Simulation summary

CrWB in Pmma
functional: DFT (r2SCAN)
ħω_p: 2.60 eV
root mean square (RMS) electron velocity on the Fermi surface: 2.64 ×10⁵ m/s
electrical resistivity times electron MFP: 21.4 ×10⁻¹⁶ Ω m²
minimum plasma frequency: 2.04 eV
largest principal value of ωp: 3.04 eV
best-axis ρλ: 16.9 ×10⁻¹⁶ Ω m²